C16H10F2N2 (P21/c) was studied in r²SCAN+rVV10, where its mean atoms-in-molecules (AIM) basin volume for C equals 9.9 Å3, its mean atoms-in-molecules (AIM) basin volume for H equals 6.2 Å3, its mean atoms-in-molecules (AIM) basin volume for N equals 15.1 Å3 and its mean atoms-in-molecules (AIM) basin volume for F equals 15.1 Å3.